* fluorinated anatase TiO₂(101) at an F density of 10.3 per nm², top Ti atom (originally bonded to 4 O and 2 F) carrying 4 hfac (the surface has 4 F fewer), 1.16 nm² cell: r2SCAN+rVV10 (remark: crowded by its periodic images) Bader charge of the Ti atom 2.41 e, total Bader charge of the ligands -2.35 e, outward displacement of the Ti atom 2.75 Å, length of the Ti atom's shortest bond to the surface 1.90 Å, number of the Ti atom's remaining bonds to the surface 1